Computed values

r2SCAN+rVV10 predicts that monoclinic sodium metathioantimonite (space group C2/c) has a mh* along the heaviest direction of 0.84 m_e, a vertical energy spacing from the valence band edge to the next band below of 0.90 eV, a minimum energy separation to the next conduction band for states near the CBM of 0.00 eV, a minimum splitting between the top two valence bands near the VBM of 0.82 eV and a maximum electron or hole effective mass over all directions of 4.06 m_e.